First-principles data

1. tetragonal Ba$_2$LuAgO$_4$ (P4/mmm, #123), same cell size and shape as Ba$_2$ScAgO$_4$: DFT (r2SCAN) (remark: without LO-TO splitting) highest Γ-point phonon frequency 709 cm-1
2. TaTiZnGa (I-4m2): DFT-PBEsol heat of formation -0.3 eV per atom
3. cubic Mg$_2$Si (Fm$\bar{3}$m, #225), ε_[001] = -1.2%, uniaxial: hybrid DFT (HSE06) calculated band gap 0.5 eV; vs lab value: unstrained Mg2Si (antifluorite, Fm-3m): band gap 0.77 eV (0 K, indirect)
4. HfTi3N2 (Imma): r²SCAN+SOC volume 13 Å3/atom